First-principles data

GdBiV5O18P [No. 1]
functional: r2SCAN meta-GGA
remark: the magnetic order is undecided
largest atomic moment: 6.88 μB
magnetisation: 0.22 T
lead of parallel spins over the best other order: 0.0 meV per magnetic atom

Be2GeSiN4 [No. 7]
functional: r2SCAN meta-GGA
energy of formation: -1.08 eV per atom